Simulation summary

MoF$_3$ [P6$_3$/mcm], bands: r2scan by r2SCAN meta-GGA → bandwidth W of the frontier d states 1.66 eV, largest transfer integral within the frontier d-band manifold 0.388 eV, energy spread of the frontier d-orbital levels 0.06 eV
VF$_4$ [P2$_1$/c], bands: r2scan by r2SCAN meta-GGA → bandwidth W of the frontier d states 0.97 eV, largest transfer integral within the frontier d-band manifold 0.121 eV, energy spread of the frontier d-orbital levels 0.00 eV
Fe$_2$Rb$_3$Cs$_4$F$_{11}$ [I4/mmm], bands: r2scan by r2SCAN meta-GGA → bandwidth W of the frontier d states 3.48 eV, largest transfer integral within the frontier d-band manifold 0.270 eV, energy spread of the frontier d-orbital levels 2.48 eV
MnRbCl$_3$ [Pm$\bar{3}$m], bands: r2scan by r2SCAN meta-GGA → bandwidth W of the frontier d states 3.23 eV, largest transfer integral within the frontier d-band manifold 0.307 eV, energy spread of the frontier d-orbital levels 1.64 eV
RuKO$_3$ [Fd$\bar{3}$m], bands: r2scan by r2SCAN meta-GGA → bandwidth W of the frontier d states 2.40 eV, largest transfer integral within the frontier d-band manifold 0.311 eV, energy spread of the frontier d-orbital levels 0.25 eV
MnRb$_2$F$_5$ [P4/mmm], bands: r2scan by r2SCAN meta-GGA → bandwidth W of the frontier d states 3.15 eV, largest transfer integral within the frontier d-band manifold 0.392 eV, energy spread of the frontier d-orbital levels 2.64 eV
NiICl [I4/m] by DFT (PBEsol) → bandwidth W of the frontier d states 1.15 eV, largest transfer integral within the frontier d-band manifold 0.161 eV, dimensionality of the strong-hopping network 1, energy spread of the frontier d-orbital levels 0.01 eV
CrRbCl$_3$ [I4/mcm] by DFT (PBEsol) → bandwidth W of the frontier d states 2.76 eV, largest transfer integral within the frontier d-band manifold 0.362 eV, energy spread of the frontier d-orbital levels 1.00 eV
VOCl$_2$ [Imm2] by DFT (PBEsol) → bandwidth W of the frontier d states 4.50 eV, largest transfer integral within the frontier d-band manifold 0.459 eV, energy spread of the frontier d-orbital levels 2.92 eV
V$_4$Se$_4$S$_5$I$_4$ [P4/nmm], bands: r2scan by r2SCAN meta-GGA → bandwidth W of the frontier d states 0.56 eV, largest transfer integral within the frontier d-band manifold 0.110 eV, dimensionality of the strong-hopping network 2, energy spread of the frontier d-orbital levels 0.00 eV
Cu$_2$OF$_2$ [Fddd] by DFT (PBEsol) → bandwidth W of the frontier d states 1.54 eV, largest transfer integral within the frontier d-band manifold 0.167 eV, energy spread of the frontier d-orbital levels 0.00 eV
rutile VO2 [P42/mnm] by DFT (PBEsol) → bandwidth W of the frontier d states 5.92 eV, largest transfer integral within the frontier d-band manifold 0.521 eV, dimensionality of the strong-hopping network 3, energy spread of the frontier d-orbital levels 3.26 eV